Calculated properties

Calculations on the Cl–vacancy pair moving on the O sublattice in garnet YAG (space group #230) (triply positive) with HSE06 yield an E$_{m}$ (3D) of 2.38 eV and a highest solute-jump saddle-point energy E$_{sp}$ of 1.86 eV.
Calculations on the In–vacancy pair moving on the Si sublattice in Si (silicon) (singly negative) with CCSD(T) embedded in RPA+ (remark: In r2SCAN, at the lowest form, the triplet lies only +0.02 eV from the closed shell before it relaxes, and it has a path only in the smaller cell; r2SCAN's value in the smaller cell, where this and the later corrections are taken, differs from the larger cell's by 0.20 eV; The program warned of gap_may_close; The program warned of embedding_orbital_count_uncertain and gap_may_close; this method missed its lab check) yield an E$_{m}$ (3D) of 2.21 eV.
When Ti (β, Im-3m) is measured, the activation energy of diffusion is 1.6001 eV (for Mo, below about 1200 C, radioactive tracer). With r2SCAN, we obtain for the Mo–vacancy pair moving on the Ti sublattice in hcp titanium (space group #194) an E$_{m}$ (3D) of 0.41 eV, a highest solute-jump saddle-point energy E$_{sp}$ of 0.41 eV, an activation energy for diffusion of 2.59 eV, a vacancy formation energy E$_{f}$ of 2.34 eV and a solute-vacancy binding energy (positive = attractive) of 0.16 eV.
Calculations on P interstitial migration in bixbyite scandium oxide (space group #206) (singly negative) with r2SCAN yield an E$_{m}$ (3D) of 1.21 eV.
Calculations on Pd interstitial migration in zircon-type hafnium silicate (space group #141) (doubly positive) with r2SCAN yield a migration barrier along [0 0 1] of 0.89 eV and a three-dimensional diffusion barrier (upper limit) of 2.64 eV.
With r2SCAN, we obtain for Zn interstitial migration in diamond-cubic carbon (net charge 0) (remark: At the lowest form the closed shell isn't the lowest electronic state; In r2SCAN, at the lowest form, the triplet lies only -0.04 eV from the closed shell before it relaxes, and no path was calculated in it) a migration barrier along [1 0 -1] of 2.07 eV.
Calculations on Ru interstitial migration in bixbyite indium oxide (doubly positive) with CCSD(T) embedded in RPA+ (remark: At the highest saddle the closed shell isn't the lowest electronic state; If the spin changes on the way, to 2 unpaired electrons, the barrier in r2SCAN could be as low as 2.16 eV; this method missed its lab check) yield an E$_{m}$ (3D) of 2.92 eV.
Calculations on Ag migration by the interstitial mechanism in AgCuS (space group Pnma) (charge: 1, path: the easiest) with r2SCAN on a learned potential's paths yield a migration barrier of 0.05 eV.